First-principles data

amorphous Al2O3 film surface with an areal OH density of 7.2/nm², reaction O-H* + Mo(PhEt)2 → O-Mo(PhEt)(PhEt·H)* (Mo(PhEt)2 = bis(ethylbenzene)molybdenum) at a full inhibitor layer of bis(dimethylamino)dimethylsilane (bound by SiMe2(NMe2)2 + H* → SiC4H12N* + C2H7N; 1.8 per nm²), 1.11 nm² cell, gas at 10 Pa; transition-state theory on rev-vdW-DF2//r²SCAN+rVV10 (remark: not checked against measurements; a spectator ligand has slipped on or left its metal; an unconfirmed saddle; crowded by its periodic images; one patch of a glass that a learned potential made; the product can fall back, so it assumes a further step that takes 1 s; the slab has a lower form; with estimated vibrations); log10 of net reaction events per site per second at 150 °C, disregarding competing reactions -32.6; log10 of net reaction events per site per second at 250 °C, disregarding competing reactions -29.4; log10 of net reaction events per site per second at 350 °C, disregarding competing reactions -27.3
amorphous SiO2 film surface with an areal OH density of 4.1/nm², reaction O-[C3H9Si]* + Ru(acac)2(CO)2 → O-Ru(acac)(CO)2* + [C3H9Si]acac (Ru(acac)2(CO)2 = bis(acetylacetonato)dicarbonylruthenium) at a full inhibitor layer of (dimethylamino)trimethylsilane (bound by SiMe3(NMe2) + H* → SiC3H9* + C2H7N; 2.8 per nm²), 1.45 nm² cell, gas at 10 Pa; transition-state theory on HSE06-D3(BJ)//r²SCAN+rVV10 (remark: not checked against measurements; from a constrained structure, not a true saddle; one patch of a glass that a learned potential made; the final products' energy is unknown; the slab has a lower form; with estimated vibrations); log10 of net reaction events per site per second at 150 °C, disregarding competing reactions -42.9; log10 of net reaction events per site per second at 250 °C, disregarding competing reactions -35.5; log10 of net reaction events per site per second at 350 °C, disregarding competing reactions -30.4